Simulation summary

compound; space group; theory; result
Gd2SiO5; No. 14; r²SCAN; ΔE_f -3.6 eV per atom
BaSi2B2O8; No. 147; r²SCAN; net magnetization 0.0 μ_B/atom